At the r²SCAN level, a vanadium substitutional on arsenic in Cu3AsS4 (P-43m) (on 1 of 4 sublattice sites) shows a lattice constant a of 5.243 Å, a mean distance from the doped site to its 4 nearest neighbours of 2.199 Å and a change in volume per atom of -0.936 %. At the r²SCAN level, the point defect Cd_Al in BaCuZnAl intermetallic (R3m) (on 1 of 8 sublattice sites) shows a lattice constant a of 4.377 Å, a lattice constant c of 17.54 Å, a mean distance from the doped site to its 6 nearest neighbours of 2.631 Å and a change in volume per atom of 1.012 %. According to r2SCAN+D3(BJ), the point defect I_S in TaSnSSe3 (P3m1) (on 1 of 4 sublattice sites) has a lattice constant a of 3.690 Å, a lattice constant c of 12.49 Å, a mean distance from the doped site to its 3 nearest neighbours of 2.984 Å and a change in volume per atom of 4.836 %. According to GGA-PBEsol, Bi substituting for Pb (site 3 of 6) in Pb6SnSe4Te3 (Cm) (1 in 18) has a lattice constant a of 7.601 Å, a lattice constant b of 4.366 Å, a lattice constant c of 25.56 Å, a mean distance from the doped site to its 6 nearest neighbours of 3.058 Å and a change in volume per atom of -0.065 %. According to HSE, the radium tin fluoride RaSnF6 (R-3) has a lattice constant a of 7.660 Å and a lattice constant c of 7.615 Å. According to r²SCAN, the point defect Ta_Nb in calcium lanthanum niobium oxide Ca2LaNbO6 (Pc) (on 1 of 4 sublattice sites) has a lattice constant a of 5.658 Å, a lattice constant b of 5.902 Å, a lattice constant c of 9.925 Å, a mean distance from the doped site to its 6 nearest neighbours of 1.997 Å and a change in volume per atom of -0.007 %. At the r²SCAN level, the hafnium ruthenium platinum silicide HfRuPtSi2 (I-4m2) shows a lattice constant a of 3.945 Å and a lattice constant c of 9.878 Å. At the GGA-PBEsol level, the point defect Nb_U in UPd2Ga intermetallic (Pnma) (x_Nb = 12.5%) shows a lattice constant a of 7.773 Å, a lattice constant b of 6.700 Å, a lattice constant c of 5.411 Å, a mean distance from the doped site to its 15 nearest neighbours of 3.137 Å and a change in volume per atom of -1.573 %. At the r²SCAN level, LaY2Li3 intermetallic (P4/mmm) shows a lattice constant a of 3.769 Å, a lattice constant c of 11.59 Å, a density of 3.405 g/cm³, a mean distance to the nearest neighbour of 3.271 Å and a mean distance from Li to its 13 nearest neighbours of 3.472 Å. According to r2SCAN+rVV10, the point defect Se_Te (next to 3 Sc) in Sc2GeSb2Te7 (P-3m1) (on 1 of 21 sublattice sites) has a lattice constant a of 4.192 Å, a lattice constant c of 24.12 Å, a mean distance from the doped site to its 3 nearest neighbours of 2.632 Å and a change in volume per atom of -0.690 %. At the r²SCAN level, LaAg5 (F-43m) shows a lattice constant a of 7.890 Å. According to r²SCAN, As substituting for Si (site 4 of 4) in SnGe5Si2 (P3m1) (1 in 12) has a lattice constant a of 4.040 Å, a lattice constant c of 26.71 Å, a mean distance from the doped site to its 4 nearest neighbours of 2.546 Å and a change in volume per atom of 0.555 %.